First-principles data

We ran GGA-PBEsol on C15 Co2Yb ((001)-plane biaxial strain: +2%) and found that its density of states within about 0.2 eV of the Fermi level is 1.855 states/eV per atom, its spin polarisation near the Fermi level is -78.61 %, its largest spin moment on one atom is 1.379 μB, its energy relative to the unstrained cell is 4.638 meV/atom and its mean in-plane stress, positive in tension is 2.666 GPa.

We ran GGA-PBEsol on AlGaN2 (space group P-4m2) and found that its lowest optical phonon at the zone centre (negative if imaginary) is 161.0 cm⁻¹, its mean lattice thermal conductivity at 300 K is 104.0 W/(m K), its lattice thermal conductivity across the c axis at 300 K is 121.0 W/(m K), its lattice thermal conductivity along the c axis at 300 K is 70.02 W/(m K) and its mean lattice thermal conductivity at 300 K with a single isotope of each element is 111.7 W/(m K).